Calculated properties

Crystal & Space group & Theory & Optical permittivity ε$_{opt}$ \\
\hline
Ag2Mo2O7 & P-1 & HSEsol & 4.68 \\
BaY2CuO5 & Pnma & B3LYP & 4.19 \\